First-principles data

DFT-PBEsol run on Co_5/ZnO(10-10) (wurtzite, bare surface), lowest-energy geometry found, no chemical reaction with the support (remark: the same calculation in r2SCAN+rVV10 missed its lab check; rests on an intact structure that is metastable against reacting with the surface) finished: energy released per atom when isolated adatoms aggregate into the cluster (positive if exothermic) = 0.95 eV, detachment energy of one atom to an isolated adatom = 1.61 eV, per-atom energy with the bulk metal as zero = 1.84 eV, binding energy per atom relative to free atoms (positive = bound) = 3.98 eV, dissociation energy into adsorbed 3-atom and 2-atom clusters = 1.84 eV